{"compound": "PbHgTe2", "space_group": "R-3m", "method": "PET-OMat-S (machine-learned potential)", "E_f [eV per atom]": -0.18}
{"compound": "AgCu7O4", "space_group": "P2/m", "method": "GGA-PBEsol", "E_f [eV per atom]": -0.38}
{"compound": "MgCo3Ni3Sn6", "space_group": "Cmm2", "method": "PET-OMat-S (machine-learned potential)", "E_f [eV per atom]": -0.11}
{"compound": "PbTi2GeO6", "space_group": "P4mm", "method": "GGA-PBE", "remark": "doubtful: it includes the strain energy of another functional's geometry", "E_f [eV per atom]": -2.24}
{"compound": "HgMgC2O6", "space_group": "R-3", "method": "revPBE", "remark": "doubtful: it includes the strain energy of another functional's geometry", "E_f [eV per atom]": -1.45}
{"compound": "SnWO5", "space_group": "Pmc2_1", "method": "revTPSS", "remark": "doubtful: it includes the strain energy of another functional's geometry", "E_f [eV per atom]": -1.58}
{"compound": "Sn2HfZrO6", "space_group": "R3m", "method": "SevenNet-0 (machine-learned potential)", "E_f [eV per atom]": -2.52}
{"compound": "WAs", "space_group": "P6_3mc", "method": "SCAN", "remark": "doubtful: it includes the strain energy of another functional's geometry", "E_f [eV per atom]": 0.52}
{"compound": "Na2MnNiF7", "space_group": "Imma", "method": "PBE+U", "E_f [eV per atom]": -2.77}
{"compound": "Mg3HgO4", "space_group": "Cm", "method": "GGA-PBE", "remark": "doubtful: it includes the strain energy of another functional's geometry", "E_f [eV per atom]": -1.97}
{"compound": "AgAuBr2", "space_group": "R-3m", "method": "GGA-PBEsol", "E_f [eV per atom]": -0.10}
{"compound": "NiZn2Te3", "space_group": "Imm2", "method": "GGA-PBE", "E_f [eV per atom]": -0.26}